Simulation summary

WRu4 [Cmcm]
functional: r²SCAN
ΔEf: 0.00 eV/atom